Calculated properties

Formula  Space group  Theory  Remark  Excess enthalpy over a mechanical mixture of Immm RbO and Immm LiO [meV per atom]
orthorhombic Li1 O6 Rb5  Imm2, #44  r²SCAN  doubtful: the cell and its end members may not have kept one structure  29.60